With scalar-relativistic PBE0, we obtain for a pair of neutral Al and Se atoms in vacuum (lowest potential curve found, separated-atom asymptote set to zero) (remark: not checked against measurements) an interaction energy at a separation of 2 Å of -3.495 eV. With scalar-relativistic Hartree-Fock, we obtain for an isolated pair of neutral C and Mg atoms (lowest electronic state found, relative to the separate atoms) (remark: not checked against measurements) an interaction energy at a separation of 0.3 Å of 811.4 eV, an interaction energy at a separation of 0.35 Å of 573.4 eV, an interaction energy at a separation of 0.4 Å of 411.2 eV, an interaction energy at a separation of 0.45 Å of 299.5 eV, an interaction energy at a separation of 0.5 Å of 221.5 eV and an interaction energy at a separation of 0.6 Å of 127.2 eV.